DFT results

Crystal; System; Theory; Remark; Formation energy of the charge -1 defect at its most stable site as an OH group with two electrons trapped alongside [eV]
H_i in a-In-Ti-O (In:Ti = 5:1); simulation cell of 155 atoms, sample ID 4, Fermi level at the conduction band bottom, energies vs. ½H2; HSE06 (relaxed in HSE06); "a learned potential made the glass; not checked against measurements; includes a lasting rearrangement of the glass"; 0.21